{"formula": "BiHgO₂Br", "sg": "C2/c, #15", "case": "temperature: 300, doping: 18", "xc": "r2SCAN", "electron conductivity effective mass at n = 10¹⁸ cm⁻³ and 300 K [m₀]": 0.45, "complexity factor Nv*K* at 300 K for electron doping of 10¹⁸ cm⁻³": 1.1, "maximum n-type power factor along the best axis at 300 K (τ = 10 fs) [μW/(cm K²)]": 5.4, "conductivity mass m_cond at 300 K and a hole density of 10¹⁸/cm³ [m₀]": 1.28, "p-type Fermi surface complexity factor Nv*K* (10¹⁸ cm⁻³, 300 K)": 2.9, "doping-optimized p-type power factor along the most favorable axis at 300 K for a 10 fs scattering time [μW/(cm K²)]": 23.2}